Crystal  Space group  System  Functional  Result
Fe2Pt3  No. 166  -1.5% equibiaxial strain in (0001), other strain components zero  LDA  mean distance to the nearest neighbour 2.482 Å; shortest distance from Pt to its first shell of neighbours 2.574 Å; longest distance from Pt to its first shell of neighbours 2.821 Å
germanium carbide (GeC)  No. 8  using the SiC cell parameters  PBE  mean distance to the nearest neighbour 1.743 Å; mean distance from the Ge site to its first shell of neighbours 1.952 Å